DFT results

When the lead zinc sulfide Pb4ZnS5 in #166 is calculated with DFT (r2SCAN), the mean electron effective mass is 0.28 m_e.